Computed values

## amorphous Al2O3 with 7.2 OH per nm², O atom (in a molecule with no bond to the surface; bonded to Ru; one of 4 alike) of intact adsorbed RuO4, coverage 0.90 per nm²
r²SCAN on r²SCAN+rVV10 geometries results
remark: one small patch, and a learned potential made the glass; the surface is metastable, as it has a lower form; less sure, as electrons probably drifted into a level that the hole pulls down; a charge-transfer final state, so the main line may lie higher
Bader charge of O (with the core hole, counting its charge): -0.42 e
adsorbate's gain of Bader electrons with the core hole (which overstates the charge transfer): 0.52

## amorphous InGaZnO4 bearing 6.9 OH groups per square nanometer, O atom (in MoO2; bonded to Mo; accepting an H bond from O; one of 2 alike) of the adsorbed product of the step O-H* + O-MoO2Cl* → (O)2MoO2* + HCl (earlier: MoO2Cl2 binds at O-H and loses Cl as HCl), at a coverage of 0.86/nm²
r²SCAN on r²SCAN+rVV10 geometries results
remark: one small patch, and a learned potential made the glass; the surface is metastable, as it has a lower form; the product may have lower forms
Bader charge of O (ground state): -0.96 e
Bader charge of O (with the core hole, counting its charge): -0.61 e
adsorbate's gain of Bader electrons with the core hole (which overstates the charge transfer): 0.41

## amorphous SiO2 bearing 4.1 OH groups per square nanometer, surface O atom (bonded to H and Si, and to In of the adsorbate; donating an H bond to O; 1.3 Å below the adsorbate-free surface's top heavy atom) beside intact adsorbed InMe3, at a coverage of 0.69/nm²
r²SCAN on r²SCAN+rVV10 geometries results
remark: one small patch, and a learned potential made the glass; the surface is metastable, as it has a lower form
Bader charge of O (ground state): -1.45 e
Bader charge of O (with the core hole, counting its charge): -1.03 e

## monoclinic HfO2 [P21/c], interstitial B, charge -1, atom: O with 1 B at 1.41 Å and 3 Hf at 2.12 to 2.27 Å, 1.4 Å from the defect
r2SCAN meta-GGA results
Bader charge of O (ground state): -1.51 e
change in the Bader charge of O (from the perfect crystal): -0.22 e

## uncovered (110) face of tungsten, O atom (in C5MoO5; bonded to C, and to 2 W of the surface) of the adsorbed product of the step Mo(CO)6 → Mo(CO)5* + CO*, at a coverage of 0.88/nm²
r²SCAN on r²SCAN+rVV10 geometries results
remark: the product may have lower forms
Bader charge of O (ground state): -1.12 e
Bader charge of O (with the core hole, counting its charge): -0.74 e
adsorbate's gain of Bader electrons with the core hole (which overstates the charge transfer): 0.79

## anatase TiO2 [I41/amd], vacancy of O next to a vacancy of Ti, charge -2, atom: O with 2 Ti at 1.82 Å, 2.0 Å from the defect
r2SCAN meta-GGA results
remark: HSE06 may give another structure
Bader charge of O (ground state): -1.00 e
change in the Bader charge of O (from the perfect crystal): 0.16 e

## monoclinic Ga2O3, (H_{i}–C_{O}) defect complex, charge +3, on the O site with 3 Ga at 1.84 to 1.94 Å, atom: O with 1 C at 1.46 Å and 2 Ga at 1.93 to 2.14 Å, 1.5 Å from the defect
r2SCAN meta-GGA results
Bader charge of O (ground state): -1.20 e
change in the Bader charge of O (from the perfect crystal): 0.10 e

## m-ZrO2, point defect Cu_{Zr}, charge -3, atom: O with 3 Zr at 2.05 to 2.17 Å, 3.1 Å from the defect
r2SCAN meta-GGA results
Bader charge of O (ground state): -1.32 e
change in the Bader charge of O (from the perfect crystal): 0.04 e